First-principles data

Calculations on gaseous Ga(C5Me5)Me (name: methyl(pentamethylcyclopentadienyl)gallium) with ωB97M-V//ωB97X-D3(BJ) yield a carbon 2p content of the orbital vacated by vertical electron removal of 37 %, a gallium 4s content of the orbital vacated by vertical electron removal of 33 %, a gallium 4p content of the orbital vacated by vertical electron removal of 19 %, a carbon 2s content of the orbital vacated by vertical electron removal of 4 % and a r_rms (ionized orbital, vertical ionization) of 2.2 Å. Calculations on gaseous SiMe4 (name: tetramethylsilane) with ωB97M-V//ωB97X-D3(BJ) yield a carbon 2p content of the orbital vacated by vertical electron removal of 68 %, a silicon 3p content of the orbital vacated by vertical electron removal of 16 %, a hydrogen 1s content of the orbital vacated by vertical electron removal of 11 % and a r_rms (ionized orbital, vertical ionization) of 2.0 Å. Calculations on gaseous CHI (name: iodomethylene) with ωB97M-V//ωB97X-D3(BJ) (remark: a ground state's spin is unsure) yield a carbon 2p content of the orbital vacated by vertical electron removal of 44 %, an iodine 5p content of the orbital vacated by vertical electron removal of 38 %, a carbon 2s content of the orbital vacated by vertical electron removal of 14 % and a r_rms (ionized orbital, vertical ionization) of 1.7 Å. Calculations on gaseous c-C3H6 (name: cyclopropane) with ωB97M-V//ωB97X-D3(BJ) yield a carbon 2p content of the orbital vacated by vertical electron removal of 90 %, a hydrogen 1s content of the orbital vacated by vertical electron removal of 8 % and a r_rms (ionized orbital, vertical ionization) of 1.4 Å. With ωB97M-V//ωB97X-D3(BJ), we obtain for gaseous HfCl3(dmp) (name: trichloro(3-dimethylaminopropyl)hafnium) a carbon 2p content of the orbital vacated by vertical electron removal of 63 %, a hafnium 5d content of the orbital vacated by vertical electron removal of 14 %, a hydrogen 1s content of the orbital vacated by vertical electron removal of 7 %, a chlorine 3p content of the orbital vacated by vertical electron removal of 6 % and a r_rms (ionized orbital, vertical ionization) of 1.7 Å. With ωB97M-V//ωB97X-D3(BJ), we obtain for gaseous CH2F (name: fluoromethyl radical) a carbon 2p content of the orbital vacated by vertical electron removal of 80 %, a fluorine 2p content of the orbital vacated by vertical electron removal of 15 % and a r_rms (ionized orbital, vertical ionization) of 1.2 Å. With ωB97M-V//ωB97X-D3(BJ), we obtain for gaseous AlMe2(OSiMe3) (name: dimethyl(trimethylsiloxo)aluminium) a carbon 2p content of the orbital vacated by vertical electron removal of 63 %, an oxygen 2p content of the orbital vacated by vertical electron removal of 22 %, a carbon 2s content of the orbital vacated by vertical electron removal of 5 %, a hydrogen 1s content of the orbital vacated by vertical electron removal of 4 % and a r_rms (ionized orbital, vertical ionization) of 2.4 Å. With ωB97M-V//ωB97X-D3(BJ), we obtain for gaseous IrCp(CO)(PMe3) (name: carbonyl(cyclopentadienyl)(trimethylphosphine)iridium) a carbon 2p content of the orbital vacated by vertical electron removal of 48 %, an iridium 5d content of the orbital vacated by vertical electron removal of 37 %, an oxygen 2p content of the orbital vacated by vertical electron removal of 8 %, an ionized-orbital character not attributable to occupied free-atom shells (vertical ionization) of 5 % and a r_rms (ionized orbital, vertical ionization) of 2.1 Å.